formula, space group, case, functional, remark, ΔE_sub [eV]
ThIrAl, P31m, "Ni(Ir) defect (next to 3 Al and 6 Th), on 1 of 9 sublattice sites", r²SCAN+rVV10, -, 1.24
SrAgCuSi2, I-4m2, "Zn(Ag) defect, on 1 of 5 sublattice sites", DFT-PBEsol, -, -0.19
gallium monoselenide, P-6m2, "Au(Se) defect (site 2 of 2), on 1 of 16 sublattice sites", DFT (r2SCAN), doubtful: it includes the strain energy of another functional's geometry, 2.59
Mn2CoB2, Cmmm, "Al(Co) defect, on 1 of 6 sublattice sites", SevenNet-0 (machine-learned potential), -, -1.43
AlB2-type yttrium diboride, -, "Nb(Y) defect, on 1 of 18 sublattice sites", r²SCAN+SOC, doubtful: it includes the strain energy of another functional's geometry, -0.50
ZrAgZnSn, Pmmm, "Cd substituting for Sn, 1 in 8", DFT (LDA), doubtful: it includes the strain energy of another functional's geometry, 0.77
alpha-strontium carbodiimide, Pnma, "Pb(Sr) defect, on 1 of 8 sublattice sites", PBEsol+D3, doubtful: it includes the strain energy of another functional's geometry, 4.26
CuGePSe, R3m, "Bi(Se) defect, on 1 of 13 sublattice sites", r²SCAN+SOC, doubtful: it includes the strain energy of another functional's geometry, 1.92
Zr3In, P63/mmc, "Tl(In) defect (site 2 of 2), on 1 of 8 sublattice sites", DFT-PBEsol, -, 0.45
Co3Si, P63/mmc, "In(Co) defect, on 1 of 18 sublattice sites", MACE-MPA-0 (machine-learned potential), -, 1.92
orthorhombic SrCuO2, -, "Sb(Cu) defect, on 1 of 8 sublattice sites", BEEF-vdW, doubtful: it includes the strain energy of another functional's geometry, -0.35
CaCu3Ir4O12, Im-3, "Ag(Cu) defect, on 1 of 6 sublattice sites", DFT-PBEsol, -, 1.29